First-principles data

| compound | symmetry | system | method | density of electronic states g(E) within roughly 0.2 eV on either side of the Fermi level [states/eV per atom] | ⟨vF⟩ [10⁵ m/s] | strain energy per atom [meV atom⁻¹] | mean biaxial stress (tension positive) [GPa] |
|---|---|---|---|---|---|---|---|
| fluorite-type CoSi2 | Fm-3m | -1.5% biaxial strain in the (111) plane, other dimensions held | PBEsol | 0.327 | 7.720 | 8.460 | -7.398 |